Calculated properties

Crystal & Symmetry & Case & Functional & Work function [eV] \\
\hline
Zr$_{4}$GeC$_{2}$As & - & thin film exposing the (11$\bar{2}$0) face, ca. 8 Å thick, outermost zirconium exchanged for titanium & DFT-PBEsol & 3.9 \\
Sr$_{2}$Zn$_{6}$Ga$_{3}$ & - & thin film exposing the (10$\bar{1}$0) face, thickness ≈ 13 Å, indices referred to the ordered cell, Tl substituted for the outermost Ga & DFT (LDA) & 3.2 \\
Nb2TiSe6 & - & P substituting for Se (next to 1 Nb and 2 Ti) in a sheet, 1 in 18 & r²SCAN+rVV10 & 5.2 \\
niobium & - & thin film exposing the (001) face, ca. 14 Å thick, outermost niobium exchanged for molybdenum & hybrid DFT (HSE06) & 4.4 \\
(100) Ca$_{2}$GeP$_{2}$ surface & Cmc2$_{1}$, orthorhombic & 5.7 Å thick & WC & 3.0 \\
WSb2S & C2/m & (010) surface, 7.9 Å film & DFT-PBEsol & 4.3 \\
Hf2TiSe2Te4 & - & Bi substituting for Te (next to 3 Hf) in a sheet, 1 in 12 & v2-sregTM & 5.1 \\
Pd3Se2 & R32 & (0001) surface, 10.4 Å film & optB88-vdW & 5.2 \\